DFT results

Mo occupying a single Al vacancy 2.7 Å below the γ-TiAl(110) surface with Al termination, orientation given in four-atom-cell notation by RPBE on rescaled rev-vdW-DF2 geometries (remark: the same calculation in rev-vdW-DF2 missed its lab check on pure metals) => substitutional formation energy E_form (Mo supplied by solid molybdenum, Al removed to solid aluminum) 0.76 eV, segregation energy relative to the equivalent site 5.5 Å below the surface (negative if this site is favored) 0.09 eV
RuSi(110) (CsCl prototype, Ru/Si termination) with Cu on one Si site 2.1 Å deep by rev-vdW-DF2 (remark: this method missed its lab check on pure metals) => substitutional formation energy E_form (Cu supplied by solid copper, Si removed to solid silicon) 1.61 eV, segregation energy relative to the equivalent site 4.2 Å below the surface (negative if this site is favored) 0.21 eV
one zirconium atom incorporated on the nickel sublattice of NiAl at 0.2 Å below the Al/Ni-terminated (110) face by r2SCAN+rVV10 on rescaled rev-vdW-DF2 geometries (remark: the same calculation in rev-vdW-DF2 missed its lab check on pure metals) => Zr_Ni defect formation energy (μ_Zr from solid Zr, μ_Ni from ferromagnetic bulk Ni) 0.94 eV, segregation energy relative to the equivalent site 4.2 Å below the surface (negative if this site is favored) -1.86 eV
Ag-substituted tetragonal MoSi2(112) (Si-terminated, one Si → Ag, site depth 2.5 Å) by BEEF-vdW on rescaled rev-vdW-DF2 geometries (remark: the same calculation in rev-vdW-DF2 missed its lab check on pure metals) => substitutional formation energy E_form (Ag supplied by solid silver, Si removed to solid silicon) 3.07 eV, segregation energy relative to the equivalent site 4.4 Å below the surface (negative if this site is favored) -0.14 eV
gold in place of an zirconium atom in amorphous Ni50Zr50, mean value over the sites sampled by RPBE on r2SCAN geometries (remark: not checked against measurements; a learned potential made the glass; only 2 sites gave a value) => ΔE_sub, reference: bulk Au, bulk Zr -0.38 eV
N in place of one Si atom 0.5 Å below the Si-terminated tetragonal WSi2(112) surface, N relaxes off the site by BEEF-vdW on rescaled rev-vdW-DF2 geometries (remark: the same calculation in rev-vdW-DF2 missed its lab check on pure metals) => formation energy of substitutional N at the Si site relative to NH3(g) − 3/2 H2(g) and Si(s) 1.87 eV, segregation energy relative to the equivalent site 4.4 Å below the surface (negative if this site is favored) -2.36 eV
Pt in place of one Mo atom 1.5 Å below the Si-terminated Mo3Si(110) surface, Pt relaxes off the site by BEEF-vdW on rescaled rev-vdW-DF2 geometries (remark: the same calculation in rev-vdW-DF2 missed its lab check on pure metals) => substitutional formation energy E_form (Pt supplied by solid platinum, Mo removed to solid molybdenum) 0.24 eV, segregation energy relative to the equivalent site 4.1 Å below the surface (negative if this site is favored) -0.89 eV
Ru-substituted NbSi2(10-12) (Si-terminated, one Si → Ru, site depth 1.9 Å) by rev-vdW-DF2 (remark: this method missed its lab check on pure metals) => substitutional formation energy E_form (Ru supplied by solid ruthenium, Si removed to solid silicon) 1.30 eV, segregation energy relative to the equivalent site 4.1 Å below the surface (negative if this site is favored) -0.57 eV